Computed values

Calculations on Ca2AgZn6 (space group Fm-3m) with r2SCAN yield an interband ε_2 at 0.5 eV of 125, an interband ε_2 at 0.75 eV of 94, an interband ε_2 at 1 eV of 58, an interband ε_2 at 1.25 eV of 34, an interband ε_2 at 1.5 eV of 21 and an interband ε_2 at 2 eV of 8.9.
With r2SCAN, we obtain for Ca2ZnGa3 (space group Fmmm) an interband ε_2 at 3 eV of 8.6 and an interband ε_2 at 5 eV of 5.1.
With r²SCAN+rVV10, we obtain for Ba2ScPd3Sb4 (space group P-4m2) an interband ε_2 at 0.5 eV of 51, an interband ε_2 at 0.75 eV of 18, an interband ε_2 at 1 eV of 12, an interband ε_2 at 1.25 eV of 10, an interband ε_2 at 1.5 eV of 9.5 and an interband ε_2 at 2 eV of 10.
Calculations on CaNi4Si6 (space group I-42m) with r2SCAN yield an interband ε_2 at 3 eV of 20 and an interband ε_2 at 5 eV of 9.6.
With r2SCAN, we obtain for Mo2SiP (space group Imm2) an interband ε_2 at 0.5 eV of 56, an interband ε_2 at 0.75 eV of 14, an interband ε_2 at 1 eV of 7.9, an interband ε_2 at 1.25 eV of 12, an interband ε_2 at 1.5 eV of 16 and an interband ε_2 at 2 eV of 17.
With r2SCAN, we obtain for Ti3TaMn2 (space group P4/mmm) an interband ε_2 at 0.5 eV of 64, an interband ε_2 at 0.75 eV of 52, an interband ε_2 at 1 eV of 34, an interband ε_2 at 1.25 eV of 28, an interband ε_2 at 1.5 eV of 27 and an interband ε_2 at 2 eV of 21.
With r2SCAN, we obtain for Mg2RuAl3 (space group P63/mmc) an interband ε_2 at 0.5 eV of 52, an interband ε_2 at 0.75 eV of 40, an interband ε_2 at 1 eV of 35, an interband ε_2 at 1.25 eV of 26, an interband ε_2 at 1.5 eV of 21 and an interband ε_2 at 2 eV of 20.
Calculations on Ca2NiCu3Ge4 (space group P-4m2) with r2SCAN yield an interband ε_2 at 0.5 eV of 62, an interband ε_2 at 0.75 eV of 38, an interband ε_2 at 1 eV of 22, an interband ε_2 at 1.25 eV of 30, an interband ε_2 at 1.5 eV of 18 and an interband ε_2 at 2 eV of 8.4.
With r²SCAN+rVV10, we obtain for VSeS (space group R-3m) an interband ε_2 at 3 eV of 7.2 and an interband ε_2 at 5 eV of 8.1.
Calculations on Bi2SbTe3 (space group P-3m1) with r²SCAN+rVV10 yield an interband ε_2 at 3 eV of 14 and an interband ε_2 at 5 eV of 2.3.
Calculations on WFe4Rh (space group F-43m) with r2SCAN yield an interband ε_2 at 0.5 eV of 115, an interband ε_2 at 0.75 eV of 82, an interband ε_2 at 1 eV of 52, an interband ε_2 at 1.25 eV of 40, an interband ε_2 at 1.5 eV of 36 and an interband ε_2 at 2 eV of 37.
Calculations on Mg8CuAu2 (space group C2/m) with r2SCAN yield an interband ε_2 at 3 eV of 7.3 and an interband ε_2 at 5 eV of 1.8.
With r2SCAN, we obtain for Sc3Pt3Al2 (space group P63/mcm) an interband ε_2 at 0.5 eV of 72, an interband ε_2 at 0.75 eV of 45, an interband ε_2 at 1 eV of 31, an interband ε_2 at 1.25 eV of 22, an interband ε_2 at 1.5 eV of 20 and an interband ε_2 at 2 eV of 15.
With r2SCAN, we obtain for Ca2Ni6P5 (space group I4/mmm) an interband ε_2 at 3 eV of 10 and an interband ε_2 at 5 eV of 7.2.
Calculations on Pd2RuTe2 (space group Ibam) with r2SCAN yield an interband ε_2 at 3 eV of 13 and an interband ε_2 at 5 eV of 6.7.
With r2SCAN, we obtain for epsilon-titanium dihydride an interband ε_2 at 3 eV of 11 and an interband ε_2 at 5 eV of 4.0.